Computed values

FeNi2ZnAl2 in Pm
functional: GGA-PBE
shortest distance from Al to its first shell of neighbours: 2.441 Å
longest distance from Al to its first shell of neighbours: 2.956 Å

Ga2AlN3 in Cm
functional: GGA-PBE
shortest distance from Al to its first shell of neighbours: 1.899 Å
longest distance from Al to its first shell of neighbours: 1.924 Å